Computed values

- dissociation of adsorbed Al(CH3)2Cl into adsorbed Al(CH3)Cl and CH3 on the Al/Ni-terminated NiAl(110) surface bearing 2.4 acetylacetonate (acac) per nm², 1.64 nm² cell, acac: acetylacetonate: RPBE//rev-vdW-DF2 (remark: the saddle has no imaginary mode on a rigid slab; the clean surface's cell may differ in width) transition-state energy relative to that on the clean surface, both referenced to the gas phase 1.21 eV
- CH3CH2I(ads) → C2H5(ads) + I(ads) on MeCp-covered Ru(0001) (1.9 MeCp/nm²), 1.59 nm² cell: rev-vdW-DF2 (remark: this method missed its lab check on clean surfaces' barriers; the clean surface's cell may differ in width; further bonds break past the saddle) transition-state energy relative to that on the clean surface, both referenced to the gas phase 0.23 eV
- the reaction MoO2(acac)2* → MoO(acac)2* + O* on Mo(110) precovered with 24.0 B per nm², 1.75 nm² cell, acac: acetylacetonate: rev-vdW-DF2 (remark: this method missed its lab check on clean surfaces' barriers; the barrier may be too high, as the path starts above the reactants' lowest state; the search may have missed a lower arrangement of the layer; it binds differently on the clean surface) transition-state energy relative to that on the clean surface, both referenced to the gas phase 4.24 eV
- the reaction Ir(CH2CHCHCH2)(Cp)* → Ir(Cp)* + CH2CHCHCH2* on Ir(111) precovered with 5.6 NH per nm², 1.61 nm² cell: RPBE//rev-vdW-DF2 (remark: the layer has a lower arrangement that the search missed; counts from the reactant's rearranged layer; the top may be too high, as its layer is in a higher form than the reactant's; the search may have missed a lower arrangement of the layer; DFT didn't follow the whole path; it binds differently on the clean surface; the clean surface's value is doubtful) transition-state energy relative to that on the clean surface, both referenced to the gas phase 1.62 eV
- reaction AlH(CH3)2* → Al(CH3)2* + H* on Al-terminated γ-TiAl(110) precovered with 17.5 F per nm², 1.37 nm² cell: r2SCAN+rVV10//rev-vdW-DF2 (remark: the same calculation in rev-vdW-DF2 missed its lab check on clean surfaces' barriers; the layer has a lower arrangement that the search missed; the barrier may be too high, as the path starts above the reactants' lowest state; the surface itself rearranges; the layer rearranges into a higher form than its reference, and a lower one may exist; the search may have missed a lower arrangement of the layer; may include a further rebuilding of the surface; the slab's lower magnetic state isn't used; it binds differently on the clean surface) transition-state energy relative to that on the clean surface, both referenced to the gas phase 1.64 eV
- elementary step SiH3Cl* → SiH2Cl* + H* on CoSi(100) (Co/Si termination) precovered with 1.9 cyclopentadienyl (Cp) per nm², 1.56 nm² cell: RPBE//rev-vdW-DF2 (remark: the clean surface's value is doubtful; the clean surface's cell may differ in width) transition-state energy relative to that on the clean surface, both referenced to the gas phase 0.07 eV
- AlCl3* → AlCl2* + Cl* on RuAl(100), Al-terminated, 2.5 acac nm⁻² precoverage, 1.61 nm² cell, acac: acetylacetonate: r2SCAN+rVV10//rev-vdW-DF2 (remark: the same calculation in rev-vdW-DF2 missed its lab check on clean surfaces' barriers; the saddle has no imaginary mode on a rigid slab; it binds differently on the clean surface; the clean surface's cell may differ in width; the clean surface's value is doubtful) transition-state energy relative to that on the clean surface, both referenced to the gas phase -0.24 eV
- SiH3Cl(ads) → SiH2Cl(ads) + H(ads) on NiSi2(111) (Si termination, Ni precoverage 15.6 nm⁻²), 1.15 nm² cell: RPBE//rev-vdW-DF2 (remark: it binds differently on the clean surface) transition-state energy relative to that on the clean surface, both referenced to the gas phase -1.51 eV
- (hexafluoroacetylacetonato)(1,5-cyclooctadiene) Cu H-loss step Cu(hfac)(cod)* → Cu(cyclo[CH2CH2CHCHCH2CHCHCH])(hfac)* + H* on Al-terminated θ-CuAl2(001) precovered with 1.6 CH3CH(CH2)CH3 per nm², 1.83 nm² cell, cod: 1,5-cyclooctadiene, hfac: hexafluoroacetylacetonate: RPBE//rev-vdW-DF2 (remark: the layer has a lower arrangement that the search missed; the clean surface's value is doubtful; it binds differently on the clean surface) transition-state energy relative to that on the clean surface, both referenced to the gas phase 0.73 eV
- CH3CH(CH3)OH(ads) → CH3CH(CH3)O(ads) + H(ads) on MeCp-covered Rh(111) (1.9 MeCp/nm²), 1.57 nm² cell: optB88-vdW//rev-vdW-DF2 (remark: the same calculation in rev-vdW-DF2 missed its lab check on clean surfaces' barriers; it binds differently on the clean surface; the clean surface's cell may differ in width) transition-state energy relative to that on the clean surface, both referenced to the gas phase -0.14 eV
- reaction Al(CH3)3* → Al(CH3)2* + CH3* on Al/Sc-terminated Al3Sc(111) precovered with 3.0 (Cp) per nm², 2.03 nm² cell: optB88-vdW//rev-vdW-DF2 (remark: the same calculation in rev-vdW-DF2 missed its lab check on clean surfaces' barriers; the surface itself rearranges; may include a further rebuilding of the surface; it binds differently on the clean surface; the clean surface's cell may differ in width) transition-state energy relative to that on the clean surface, both referenced to the gas phase 0.91 eV
- SiH2Cl2(ads) → SiHCl2(ads) + H(ads) on Si-terminated CoSi2(111), CO-precovered at 3.6 nm⁻², 1.12 nm² cell: RPBE//rev-vdW-DF2 (remark: the clean surface's value is doubtful; it binds differently on the clean surface) transition-state energy relative to that on the clean surface, both referenced to the gas phase 0.66 eV
- the reaction MoI4* → MoI3* + I* on Si-terminated Mo3Si(110) precovered with 7.4 Cl per nm², 1.35 nm² cell: r2SCAN+rVV10//rev-vdW-DF2 (remark: the same calculation in rev-vdW-DF2 missed its lab check on clean surfaces' barriers; the layer rearranges into a higher form than its reference, and a lower one may exist; it binds differently on the clean surface) transition-state energy relative to that on the clean surface, both referenced to the gas phase 2.69 eV
- reaction Ni(dmap)2* → Ni(dmap)* + dmap* on Ni/Si-terminated NiSi(111) precovered with 7.8 Ni per nm², 1.54 nm² cell, dmap: 1-dimethylamino-2-propoxide: r2SCAN+rVV10//rev-vdW-DF2 (remark: the same calculation in rev-vdW-DF2 missed its lab check on clean surfaces' barriers; the barrier may be too high, as the path starts above the reactants' lowest state; the clean surface was searched harder than the layer; DFT didn't follow the whole path; it binds differently on the clean surface) transition-state energy relative to that on the clean surface, both referenced to the gas phase 1.33 eV